Calculated properties

a-HfO2 with an OH site density of 6.7 sites/nm², HfCl4 adsorbed on a full inhibitor layer of butylamine (bound by BuNH2 + OH* → C4H10N* + H2O; 4.2 per nm²), less one molecule per cell,, slab cell with a surface area of 1.19 nm²; transition-state theory on r2SCAN+rVV10 (remark: not checked against measurements; one patch of a glass that a learned potential made; with estimated vibrations); activation energy of non-dissociative desorption at 250 °C (Arrhenius): 1.98 eV; log10(A_des / s⁻¹) for molecular desorption at 250 °C: 17.2; 150 °C rate constant for desorption as the intact molecule, as log10(k/s⁻¹): -6.5; 250 °C rate constant for desorption as the intact molecule, as log10(k/s⁻¹): -1.9; 350 °C rate constant for desorption as the intact molecule, as log10(k/s⁻¹): 1.1
a-Si3N4 with an areal density of 4.3 per nm² for NH2 and 4.3 per nm² for NH, HfCl4 adsorbed on a full inhibitor layer of butyltrihydroxysilane (bound by Si(nBu)(OH)3 + NH2* → SiC4H11O3* + NH3; 3.4 per nm²), slab cell with a surface area of 1.16 nm²; transition-state theory on r2SCAN+rVV10 (remark: not checked against measurements; it binds more strongly between the inhibitors; one patch of a glass that a learned potential made; rates may be too high at low temperature; the slab has a lower form; with estimated vibrations); activation energy of non-dissociative desorption at 250 °C (Arrhenius): 1.06 eV; log10(A_des / s⁻¹) for molecular desorption at 250 °C: 18.8; 150 °C rate constant for desorption as the intact molecule, as log10(k/s⁻¹): 6.2; 250 °C rate constant for desorption as the intact molecule, as log10(k/s⁻¹): 8.6; 350 °C rate constant for desorption as the intact molecule, as log10(k/s⁻¹): 10.3
clean Cu(111), (cyclopentadienyl)tris(dimethylamido)hafnium adsorbed on a full inhibitor layer of butyl(dimethylamino)dimethylsilane (bound by SiMe2(nBu)(NMe2) → SiC8H20N* + ½ H2; 1.3 per nm²), less one molecule per cell,, slab cell with a surface area of 1.48 nm²; transition-state theory on rev-vdW-DF2//r2SCAN+rVV10 (remark: not checked against measurements; with estimated vibrations); activation energy of non-dissociative desorption at 250 °C (Arrhenius): 0.95 eV; 150 °C rate constant for desorption as the intact molecule, as log10(k/s⁻¹): 7.7; 250 °C rate constant for desorption as the intact molecule, as log10(k/s⁻¹): 9.9; 350 °C rate constant for desorption as the intact molecule, as log10(k/s⁻¹): 11.4
a-Al2O3 with an OH site density of 7.2 sites/nm², MoO2Cl2 adsorbed on a full inhibitor layer of CF3C2H4SH (bound by CF3C2H4SH + OH* → C3H4SF3* + H2O; 2.7 per nm²), slab cell with a surface area of 1.11 nm²; transition-state theory on rev-vdW-DF2//r2SCAN+rVV10 (remark: not checked against measurements; one patch of a glass that a learned potential made; the slab has a lower form; with estimated vibrations); activation energy of non-dissociative desorption at 400 °C (Arrhenius): 1.04 eV; 250 °C rate constant for desorption as the intact molecule, as log10(k/s⁻¹): 7.2; 400 °C rate constant for desorption as the intact molecule, as log10(k/s⁻¹): 9.5; 550 °C rate constant for desorption as the intact molecule, as log10(k/s⁻¹): 10.9
clean W(110), MoCl5 adsorbed on a full inhibitor layer of aniline (bound by aniline → C6H6N* + ½ H2; 2.0 per nm²), less one molecule per cell,, slab cell with a surface area of 1.48 nm²; transition-state theory on r2SCAN+rVV10 (remark: not checked against measurements; with estimated vibrations); activation energy of non-dissociative desorption at 400 °C (Arrhenius): 7.13 eV; log10(A_des / s⁻¹) for molecular desorption at 400 °C: 18.7; 250 °C rate constant for desorption as the intact molecule, as log10(k/s⁻¹): -50.0; 400 °C rate constant for desorption as the intact molecule, as log10(k/s⁻¹): -34.7; 550 °C rate constant for desorption as the intact molecule, as log10(k/s⁻¹): -25.0
a-SiO2 with an OH site density of 4.1 sites/nm², trimethylaluminium adsorbed on a full inhibitor layer of (dimethylamino)trimethylsilane (bound by SiMe3(NMe2) + H* → SiC3H9* + C2H7N; 2.8 per nm²), less one molecule per cell,, slab cell with a surface area of 1.45 nm²; transition-state theory on rev-vdW-DF2//r2SCAN+rVV10 (remark: not checked against measurements; one patch of a glass that a learned potential made; the slab has a lower form; with estimated vibrations); activation energy of non-dissociative desorption at 250 °C (Arrhenius): 0.73 eV; 150 °C rate constant for desorption as the intact molecule, as log10(k/s⁻¹): 10.5; 250 °C rate constant for desorption as the intact molecule, as log10(k/s⁻¹): 12.1
bare Mo(110), MoCl5 adsorbed on a full inhibitor layer of diethyl sulfide (bound by Et2S → C2H5S* + C2H5*; 2.6 per nm²), less one molecule per cell,, 1.54 nm² cell; transition-state theory on rev-vdW-DF2//r2SCAN+rVV10 (remark: not checked against measurements; the reference layer relaxed to a lower form; with estimated vibrations); activation energy of non-dissociative desorption at 400 °C (Arrhenius): 5.94 eV; 250 °C rate constant for desorption as the intact molecule, as log10(k/s⁻¹): -39.2; 400 °C rate constant for desorption as the intact molecule, as log10(k/s⁻¹): -26.4; 550 °C rate constant for desorption as the intact molecule, as log10(k/s⁻¹): -18.3
disordered RuO2/Ru(0001) with 3.8 OH nm⁻², a stand-in for ruthenium's native oxide, MoOF4 adsorbed, slab cell with a surface area of 1.57 nm²; transition-state theory on rev-vdW-DF2//r2SCAN+rVV10 (remark: not checked against measurements; a structure isn't fully relaxed; its electronic state is in doubt; one patch of a glass that a learned potential made; the reference surface relaxed to a lower form); activation energy of non-dissociative desorption at 250 °C (Arrhenius): 1.68 eV; 150 °C rate constant for desorption as the intact molecule, as log10(k/s⁻¹): -2.3; 250 °C rate constant for desorption as the intact molecule, as log10(k/s⁻¹): 1.5; 350 °C rate constant for desorption as the intact molecule, as log10(k/s⁻¹): 4.1; 450 °C rate constant for desorption as the intact molecule, as log10(k/s⁻¹): 6.0
amorphous TiO2 with 4.1 OH per nm², TiCl4 adsorbed on a full inhibitor layer of bis(dimethylamino)dimethylsilane (bound by SiMe2(NMe2)2 + H* → SiC4H12N* + C2H7N; 2.0 per nm²), less one molecule per cell,, 1.46 nm² cell; transition-state theory on optB88-vdW//r2SCAN+rVV10 (remark: not checked against measurements; one patch of a glass that a learned potential made; with estimated vibrations); activation energy of non-dissociative desorption at 250 °C (Arrhenius): 1.07 eV; 150 °C rate constant for desorption as the intact molecule, as log10(k/s⁻¹): 4.3; 250 °C rate constant for desorption as the intact molecule, as log10(k/s⁻¹): 6.8; 350 °C rate constant for desorption as the intact molecule, as log10(k/s⁻¹): 8.4
TiN(111) surface with a full O monolayer at bulk-continuation N sites, one in three O present as O-H, tricarbonyl(trimethylenemethane)ruthenium adsorbed, slab cell with a surface area of 0.93 nm²; transition-state theory on r2SCAN+rVV10 (remark: not checked against measurements); activation energy of non-dissociative desorption at 250 °C (Arrhenius): 0.62 eV; log10(A_des / s⁻¹) for molecular desorption at 250 °C: 17.2; 150 °C rate constant for desorption as the intact molecule, as log10(k/s⁻¹): 9.8; 250 °C rate constant for desorption as the intact molecule, as log10(k/s⁻¹): 11.2; 350 °C rate constant for desorption as the intact molecule, as log10(k/s⁻¹): 12.2; 450 °C rate constant for desorption as the intact molecule, as log10(k/s⁻¹): 12.8
bare Ru(0001), tricarbonyl(trimethylenemethane)ruthenium adsorbed on a full inhibitor layer of pentanenitrile (bound by BuCN → C5H8N* + ½ H2; 2.5 per nm²), 1.57 nm² cell; transition-state theory on rev-vdW-DF2//r2SCAN+rVV10 (remark: not checked against measurements; with estimated vibrations); activation energy of non-dissociative desorption at 250 °C (Arrhenius): 0.49 eV; 150 °C rate constant for desorption as the intact molecule, as log10(k/s⁻¹): 11.7; 250 °C rate constant for desorption as the intact molecule, as log10(k/s⁻¹): 12.8
hydroxylated monoclinic ZrO2(-111), with 4.5 bridging OH per nm², tetrakis(dimethylamido)hafnium adsorbed on a full inhibitor layer of butanethiol (bound by BuSH + OH* → C4H9S* + H2O; 3.0 per nm²), less one molecule per cell,, 1.33 nm² cell; transition-state theory on HSE06-D3(BJ)//r2SCAN+rVV10 (remark: not checked against measurements; with estimated vibrations); activation energy of non-dissociative desorption at 250 °C (Arrhenius): 1.53 eV; 150 °C rate constant for desorption as the intact molecule, as log10(k/s⁻¹): 6.9; 250 °C rate constant for desorption as the intact molecule, as log10(k/s⁻¹): 10.4; 350 °C rate constant for desorption as the intact molecule, as log10(k/s⁻¹): 12.7
a-Ta2O5 with an OH site density of 4.7 sites/nm², dimethylbis(methylcyclopentadienyl)hafnium adsorbed, slab cell with a surface area of 1.27 nm²; transition-state theory on HSE06-D3(BJ)//r2SCAN+rVV10 (remark: not checked against measurements; one patch of a glass that a learned potential made; the slab has a lower form); activation energy of non-dissociative desorption at 250 °C (Arrhenius): 1.56 eV; 150 °C rate constant for desorption as the intact molecule, as log10(k/s⁻¹): -0.2; 250 °C rate constant for desorption as the intact molecule, as log10(k/s⁻¹): 3.3; 350 °C rate constant for desorption as the intact molecule, as log10(k/s⁻¹): 5.7; 450 °C rate constant for desorption as the intact molecule, as log10(k/s⁻¹): 7.4